Within DFT (r2SCAN), polar orthorhombic HfO<sub>2</sub> (space group Pca2_1) with 3.12% of the cations replaced by Ca and 6.25% by Nb (zero stress, single Hf<sub>29</sub>Nb<sub>2</sub>CaO<sub>64</sub> SQS cell, homogeneous polarization switching with polar and spacer layers interchanged) (remark: the same calculation in r2SCAN+rVV10 missed its lab check; another path to the same state is lower; real films switch at far lower fields) is found to have an intrinsic switching field from the maximum slope of the energy path, forward of 14.4 MV/cm and a homogeneous-switching coercive field from the path's steepest slope, backward of 17.3 MV/cm. polar orthorhombic (Pca21) ZrO<sub>2</sub> with Ti on 12.5% of the cation sites ((111) film, -2% biaxial strain, Zr<sub>28</sub>Ti<sub>4</sub>O<sub>64</sub> SQS cell, homogeneous polarization switching via Pbcm with O crossing the cation planes) was studied in DFT (r2SCAN) (remark: the same calculation in r2SCAN+rVV10 missed its lab check; real films switch at far lower fields), where its intrinsic switching field from the maximum slope of the energy path, forward equals 11.6 MV/cm and its homogeneous-switching coercive field from the path's steepest slope, backward equals 11.4 MV/cm. polar orthorhombic (Pca21) Hf0.5Zr0.5O2 with Mg on 3.12% of the cation sites and compensating vacancies on 1.56% of the O sites ((001) film at +3% biaxial strain, one quasi-random Zr16Hf15MgO63 cell, uniform polarization reversal with oxygen crossing the cation planes, through Pbcm) was studied in DFT (LDA) (remark: the same calculation in r2SCAN+rVV10 missed its lab check; real films switch at far lower fields), where its intrinsic switching field from the maximum slope of the energy path, forward equals 14.5 MV/cm and its homogeneous-switching coercive field from the path's steepest slope, backward equals 14.5 MV/cm. Within DFT-PBEsol, polar orthorhombic (Pca21) Hf<sub>0.5</sub>Zr<sub>0.5</sub>O<sub>2</sub> with Mg on 6.25% of the cation sites and compensating vacancies on 3.12% of the O sites (Hf<sub>15</sub>Zr<sub>15</sub>Mg<sub>2</sub>O<sub>62</sub> SQS (one configuration), (111) film strained biaxially by -2%, collective polarization reversal, o-t-o path) (remark: the same calculation in r2SCAN+rVV10 missed its lab check; the tetragonal structure is distorted; real films switch at far lower fields) is found to have an intrinsic switching field from the maximum slope of the energy path, forward of 8.5 MV/cm and a homogeneous-switching coercive field from the path's steepest slope, backward of 7.1 MV/cm. wurtzite GaN with Lu on 33.3% of the cation sites ((0001) film at -2% biaxial strain, one quasi-random Ga32Lu16N48 cell, uniform polarization reversal through the layered hexagonal structure) was studied in DFT (r2SCAN) (remark: the same calculation in r2SCAN+rVV10 missed its lab check; real films switch at far lower fields), where its intrinsic switching field from the maximum slope of the energy path, forward equals 36.0 MV/cm and its homogeneous-switching coercive field from the path's steepest slope, backward equals 38.1 MV/cm. polar orthorhombic (Pca21) ZrO2 with La on 12.5% of the cation sites and Mo on 6.25% of the cation sites (stress-free, one quasi-random Zr26La4Mo2O64 cell, uniform polarization reversal with oxygen crossing the cation planes, through Pbcm) was studied in DFT-PBEsol (remark: the same calculation in r2SCAN+rVV10 missed its lab check; real films switch at far lower fields), where its intrinsic switching field from the maximum slope of the energy path, forward equals 14.9 MV/cm and its homogeneous-switching coercive field from the path's steepest slope, backward equals 18.6 MV/cm. Within DFT (r2SCAN), polar orthorhombic Hf<sub>0.5</sub>Zr<sub>0.5</sub>O<sub>2</sub> (space group Pca2_1) with 6.25% of the cations replaced by Al and 3.12% by W (stress-free, one Zr<sub>15</sub>Hf<sub>14</sub>Al<sub>2</sub>WO<sub>64</sub> SQS, homogeneous ferroelectric reversal along the tetragonal-mediated path) (remark: the same calculation in r2SCAN+rVV10 missed its lab check; the tetragonal structure is distorted; real films switch at far lower fields) is found to have an intrinsic switching field from the maximum slope of the energy path, forward of 8.5 MV/cm and a homogeneous-switching coercive field from the path's steepest slope, backward of 7.2 MV/cm. Within DFT-PBEsol, ferroelectric orthorhombic HfO<sub>2</sub> (space group Pca21) with 6.25% of the anion sites occupied by S (Hf<sub>32</sub>O<sub>60</sub>S<sub>4</sub> cell at zero stress, coherent polarization reversal along the Pbcm pathway, O ions moving across the cation planes) (remark: the same calculation in r2SCAN+rVV10 missed its lab check; real films switch at far lower fields) is found to have an intrinsic switching field from the maximum slope of the energy path, forward of 12.5 MV/cm and a homogeneous-switching coercive field from the path's steepest slope, backward of 12.4 MV/cm. wurtzite ZnO with Li on 4.17% of the cation sites and compensating vacancies on 2.08% of the O sites (stress-free, single Zn<sub>46</sub>Li<sub>2</sub>O<sub>47</sub> special quasirandom structure, collective polarization reversal through the hexagonal-BN-like intermediate) was studied in DFT-PBEsol (remark: the same calculation in r2SCAN+rVV10 missed its lab check; real films switch at far lower fields), where its intrinsic switching field from the maximum slope of the energy path, forward equals 18.7 MV/cm and its homogeneous-switching coercive field from the path's steepest slope, backward equals 17.9 MV/cm. Within DFT-PBEsol, polar orthorhombic (Pca21) ZrO<sub>2</sub> with Er on 6.25% of the cation sites and compensating vacancies on 1.56% of the O sites ((111) film, +2% biaxial strain, Zr<sub>30</sub>Er<sub>2</sub>O<sub>63</sub> SQS cell, homogeneous polarization switching with polar and spacer layers interchanged) (remark: the same calculation in r2SCAN+rVV10 missed its lab check; real films switch at far lower fields) is found to have an intrinsic switching field from the maximum slope of the energy path, forward of 4.9 MV/cm and a homogeneous-switching coercive field from the path's steepest slope, backward of 3.0 MV/cm. Within DFT (r2SCAN), wurtzite Al0.67Sc0.33N with Si on 4.17% of the cation sites and C on 4.17% of the anion sites (stress-free, one quasi-random Al30Sc16Si2C2N46 cell, uniform polarization reversal through the layered hexagonal structure) (remark: the same calculation in r2SCAN+rVV10 missed its lab check; real films switch at far lower fields) is found to have an intrinsic switching field from the maximum slope of the energy path, forward of 15.7 MV/cm and a homogeneous-switching coercive field from the path's steepest slope, backward of 14.3 MV/cm. Within DFT (r2SCAN), polar orthorhombic (Pca21) ZrO<sub>2</sub> with Ga on 6.25% of the cation sites and compensating vacancies on 1.56% of the O sites ((001) film, -1% biaxial strain, Zr<sub>30</sub>Ga<sub>2</sub>O<sub>63</sub> SQS cell, homogeneous polarization switching with polar and spacer layers interchanged) (remark: the same calculation in r2SCAN+rVV10 missed its lab check; real films switch at far lower fields) is found to have an intrinsic switching field from the maximum slope of the energy path, forward of 4.9 MV/cm and a homogeneous-switching coercive field from the path's steepest slope, backward of 2.9 MV/cm. polar orthorhombic (Pca21) HfO2 with La on 6.25% of the cation sites and Nb on 6.25% of the cation sites ((001) film at +2% biaxial strain, one quasi-random Hf28La2Nb2O64 cell, uniform polarization reversal with oxygen crossing the cation planes, through Pbcm) was studied in r2SCAN+rVV10 (remark: this method missed its lab check; real films switch at far lower fields), where its intrinsic switching field from the maximum slope of the energy path, forward equals 16.4 MV/cm and its homogeneous-switching coercive field from the path's steepest slope, backward equals 16.0 MV/cm. polar orthorhombic HfO<sub>2</sub> (space group Pca2_1) with 3.12% of the cations replaced by Mg and 3.12% by Mo (zero stress, single Hf<sub>30</sub>MgMoO<sub>64</sub> SQS cell, homogeneous polarization switching with polar and spacer layers interchanged) was studied in r2SCAN+rVV10 (remark: this method missed its lab check; another path to the same state is lower; real films switch at far lower fields), where its intrinsic switching field from the maximum slope of the energy path, forward equals 13.0 MV/cm and its homogeneous-switching coercive field from the path's steepest slope, backward equals 13.1 MV/cm. wurtzite ZnO doped with La (12.5% of cation sites), charge-compensated by cation vacancies (6.25% of cation sites) (stress-free, single Zn<sub>39</sub>La<sub>6</sub>O<sub>48</sub> special quasirandom structure, collective polarization reversal through the hexagonal-BN-like intermediate) was studied in r2SCAN+rVV10 (remark: this method missed its lab check; real films switch at far lower fields), where its intrinsic switching field from the maximum slope of the energy path, forward equals 17.7 MV/cm and its homogeneous-switching coercive field from the path's steepest slope, backward equals 14.7 MV/cm. Within DFT-PBEsol, polar o-phase (Pca21) ZrO<sub>2</sub> containing uncompensated O vacancies at a site concentration of 3.12% ((001) film at 0% biaxial strain (Zr<sub>32</sub>O<sub>62</sub> cell), uniform switching through the Pbcm phase, oxygen moving across the cation layers) (remark: the same calculation in r2SCAN+rVV10 missed its lab check; real films switch at far lower fields) is found to have an intrinsic switching field from the maximum slope of the energy path, forward of 13.0 MV/cm and a homogeneous-switching coercive field from the path's steepest slope, backward of 13.1 MV/cm. Within DFT (LDA), polar orthorhombic (Pca21) Hf<sub>0.75</sub>Zr<sub>0.25</sub>O<sub>2</sub> with Sr on 6.25% of the cation sites and compensating vacancies on 3.12% of the O sites (zero stress, one Hf<sub>23</sub>Zr<sub>7</sub>Sr<sub>2</sub>O<sub>62</sub> SQS supercell, coherent switching, oxygen moving across the cation planes, Pbcm pathway) (remark: the same calculation in r2SCAN+rVV10 missed its lab check; real films switch at far lower fields) is found to have an intrinsic switching field from the maximum slope of the energy path, forward of 18.4 MV/cm and a homogeneous-switching coercive field from the path's steepest slope, backward of 18.5 MV/cm. polar o-phase (Pca21) ZrO<sub>2</sub> containing uncompensated O vacancies at a site concentration of 1.56% (film normal (111), -2% biaxial strain, Zr<sub>32</sub>O<sub>63</sub> supercell, collective polarization reversal by polar-spacer layer role swap) was studied in DFT (r2SCAN) (remark: the same calculation in r2SCAN+rVV10 missed its lab check; real films switch at far lower fields), where its intrinsic switching field from the maximum slope of the energy path, forward equals 7.7 MV/cm and its homogeneous-switching coercive field from the path's steepest slope, backward equals 6.0 MV/cm. N-doped Pca2₁ HfO<sub>2</sub> with N substituting on 3.12% of the anion sublattice and compensating O vacancies on 1.56% of O sites (film normal (111), +2% biaxial strain, Hf<sub>32</sub>O<sub>61</sub>N<sub>2</sub> supercell, collective polarization reversal by polar-spacer layer role swap) was studied in DFT-PBEsol (remark: the same calculation in r2SCAN+rVV10 missed its lab check; another path to the same state is lower; real films switch at far lower fields), where its intrinsic switching field from the maximum slope of the energy path, forward equals 15.0 MV/cm and its homogeneous-switching coercive field from the path's steepest slope, backward equals 13.2 MV/cm. wurtzite Al<sub>0.67</sub>Sc<sub>0.33</sub>N with 4.17% Zn on the cation sublattice and 4.17% O on the anion sublattice (stress-free, single Al<sub>30</sub>Sc<sub>16</sub>Zn<sub>2</sub>N<sub>46</sub>O<sub>2</sub> special quasirandom structure, collective polarization reversal through the hexagonal-BN-like intermediate) was studied in r2SCAN+rVV10 (remark: this method missed its lab check; real films switch at far lower fields), where its intrinsic switching field from the maximum slope of the energy path, forward equals 12.1 MV/cm and its homogeneous-switching coercive field from the path's steepest slope, backward equals 12.2 MV/cm. Within r2SCAN+rVV10, wz-AlN:Ga,Y with 8.33% Ga and 8.33% Y as percentages of all cation sites (stress-free, single Al<sub>40</sub>Ga<sub>4</sub>Y<sub>4</sub>N<sub>48</sub> special quasirandom structure, collective polarization reversal through the hexagonal-BN-like intermediate) (remark: this method missed its lab check; real films switch at far lower fields) is found to have an intrinsic switching field from the maximum slope of the energy path, forward of 31.0 MV/cm and a homogeneous-switching coercive field from the path's steepest slope, backward of 30.9 MV/cm. Within DFT-PBEsol, polar orthorhombic (Pca21) Hf<sub>0.5</sub>Zr<sub>0.5</sub>O<sub>2</sub> with Ti on 12.5% of the cation sites (Hf<sub>14</sub>Zr<sub>14</sub>Ti<sub>4</sub>O<sub>64</sub> SQS (one configuration), (001) film strained biaxially by 0%, collective polarization reversal, o-t-o path) (remark: the same calculation in r2SCAN+rVV10 missed its lab check; the tetragonal structure is distorted; real films switch at far lower fields) is found to have an intrinsic switching field from the maximum slope of the energy path, forward of 10.2 MV/cm and a homogeneous-switching coercive field from the path's steepest slope, backward of 12.3 MV/cm. Within r2SCAN+rVV10, wz-AlN:Ca,Hf with 8.33% Ca and 8.33% Hf as percentages of all cation sites (film orientation (0001), biaxial strain +1%, one Al<sub>40</sub>Ca<sub>4</sub>Hf<sub>4</sub>N<sub>48</sub> SQS, switching path: uniform, via layered hexagonal) (remark: this method missed its lab check; real films switch at far lower fields) is found to have an intrinsic switching field from the maximum slope of the energy path, forward of 27.6 MV/cm and a homogeneous-switching coercive field from the path's steepest slope, backward of 26.2 MV/cm. Within r2SCAN+rVV10, polar orthorhombic (Pca21) HfO<sub>2</sub> with Ti on 6.25% of the cation sites ((111) film, -2% biaxial strain, Hf<sub>30</sub>Ti<sub>2</sub>O<sub>64</sub> SQS cell, homogeneous polarization switching via Pbcm with O crossing the cation planes) (remark: this method missed its lab check; real films switch at far lower fields) is found to have an intrinsic switching field from the maximum slope of the energy path, forward of 16.7 MV/cm and a homogeneous-switching coercive field from the path's steepest slope, backward of 16.1 MV/cm. Within r2SCAN+rVV10, wz-GaN:Mg,Si with 8.33% Mg and 8.33% Si as percentages of all cation sites (film orientation (0001), biaxial strain +2%, one Ga<sub>40</sub>Mg<sub>4</sub>Si<sub>4</sub>N<sub>48</sub> SQS, switching path: uniform, via layered hexagonal) (remark: this method missed its lab check; real films switch at far lower fields) is found to have an intrinsic switching field from the maximum slope of the energy path, forward of 36.2 MV/cm and a homogeneous-switching coercive field from the path's steepest slope, backward of 35.1 MV/cm. Within DFT-PBEsol, polar orthorhombic (Pca21) HfO<sub>2</sub> with Ca on 6.25% of the cation sites and compensating vacancies on 3.12% of the O sites ((001) film, -2% biaxial strain, Hf<sub>30</sub>Ca<sub>2</sub>O<sub>62</sub> SQS cell, homogeneous polarization switching via Pbcm with O crossing the cation planes) (remark: the same calculation in r2SCAN+rVV10 missed its lab check; real films switch at far lower fields) is found to have an intrinsic switching field from the maximum slope of the energy path, forward of 21.5 MV/cm and a homogeneous-switching coercive field from the path's steepest slope, backward of 21.6 MV/cm. wz-AlN:Zn,Ti with 8.33% Zn and 8.33% Ti as percentages of all cation sites (film orientation (0001), biaxial strain -2%, one Al<sub>40</sub>Zn<sub>4</sub>Ti<sub>4</sub>N<sub>48</sub> SQS, switching path: uniform, via layered hexagonal) was studied in DFT-PBEsol (remark: the same calculation in r2SCAN+rVV10 missed its lab check; real films switch at far lower fields), where its intrinsic switching field from the maximum slope of the energy path, forward equals 37.4 MV/cm and its homogeneous-switching coercive field from the path's steepest slope, backward equals 37.1 MV/cm. polar orthorhombic (Pca21) HfO2 with Er on 6.25% of the cation sites and compensating vacancies on 1.56% of the O sites ((111) film at 0% biaxial strain, one quasi-random Hf30Er2O63 cell, uniform polarization reversal with oxygen crossing the cation planes, through Pbcm) was studied in DFT (LDA) (remark: the same calculation in r2SCAN+rVV10 missed its lab check; real films switch at far lower fields), where its intrinsic switching field from the maximum slope of the energy path, forward equals 20.3 MV/cm and its homogeneous-switching coercive field from the path's steepest slope, backward equals 19.1 MV/cm. Within DFT (r2SCAN), polar orthorhombic (Pca21) HfO2 with Y on 6.25% of the cation sites and compensating vacancies on 1.56% of the O sites ((001) film at -1% biaxial strain, one quasi-random Hf30Y2O63 cell, uniform polarization reversal through the tetragonal structure) (remark: the same calculation in r2SCAN+rVV10 missed its lab check; real films switch at far lower fields) is found to have an intrinsic switching field from the maximum slope of the energy path, forward of 14.9 MV/cm and a homogeneous-switching coercive field from the path's steepest slope, backward of 12.8 MV/cm. polar orthorhombic (Pca21) HfO<sub>2</sub> with Ce on 12.5% of the cation sites ((001) film, +2% biaxial strain, Hf<sub>28</sub>Ce<sub>4</sub>O<sub>64</sub> SQS cell, homogeneous polarization switching with polar and spacer layers interchanged) was studied in r2SCAN+rVV10 (remark: this method missed its lab check; the path passes a structure below both polar states; real films switch at far lower fields), where its intrinsic switching field from the maximum slope of the energy path, forward equals 15.2 MV/cm and its homogeneous-switching coercive field from the path's steepest slope, backward equals 16.5 MV/cm. wurtzite AlN doped with Zr (6.25% of cation sites), charge-compensated by cation vacancies (2.08% of cation sites) (film orientation (0001), biaxial strain -3%, one Al<sub>44</sub>Zr<sub>3</sub>N<sub>48</sub> SQS, switching path: uniform, via layered hexagonal) was studied in DFT-PBEsol (remark: the same calculation in r2SCAN+rVV10 missed its lab check; real films switch at far lower fields), where its intrinsic switching field from the maximum slope of the energy path, forward equals 40.5 MV/cm and its homogeneous-switching coercive field from the path's steepest slope, backward equals 40.4 MV/cm. Within DFT (r2SCAN), polar orthorhombic (Pca21) HfO2 with Sc on 12.5% of the cation sites and compensating vacancies on 3.12% of the O sites ((001) film at -2% biaxial strain, one quasi-random Hf28Sc4O62 cell, uniform polarization reversal through the tetragonal structure) (remark: the same calculation in r2SCAN+rVV10 missed its lab check; the tetragonal structure is distorted; real films switch at far lower fields) is found to have an intrinsic switching field from the maximum slope of the energy path, forward of 20.0 MV/cm and a homogeneous-switching coercive field from the path's steepest slope, backward of 11.4 MV/cm.